Calculated properties

* Ta2WC3 (space group C2/m), at 10 GPa: PBEsol density of states N(E) averaged over approximately E_F ± 0.4 eV 0.350 states/eV per atom
* Ca2PbMnO6 (space group I4/m, #87): PBE max. atomic spin moment m_s 2.865 μ_B
* Al2TeSe (space group R3m): LDA compression modulus 32 GPa
* C15 SrIr2, -1% isotropic strain within the (001) plane: PBEsol atomic volume 18 A^3/atom
* VNbO4 (space group I-4m2, #119), -1.5% [001] uniaxial strain: PBE atomic volume 12 A^3/atom
* L10 NiCu (space group P4/mmm, #123): r²SCAN Fermi-surface average of v_F 3.145 10⁵ m/s
* Ba2La2CuO6 (space group I4/mmm): PET-OMat-S (machine-learned potential) atomic volume 18 A^3/atom
* Rb2CoSe2O6 (space group C2/m): PBE+U magnetic moment per atom 0.0 Bohr magnetons per atom